formula & system & method & remark & Bader charge on Ir in the ground state [e] & QTAIM charge of Ir in the presence of the core hole, including the hole's charge [e] \\
\hline
clean (111) surface of iridium & surface Ir atom (bonded to 9 Ir, and to C of the adsorbate; 0.1 Å above the adsorbate-free surface's top heavy atom) beside reacted ZnMe2 (split into CH3Zn (on Ir) and CH3 (on Ir)), surface coverage 0.98 nm⁻² & r²SCAN on r²SCAN+rVV10 geometries & other products may be lower & 0.08 & -0.11 \\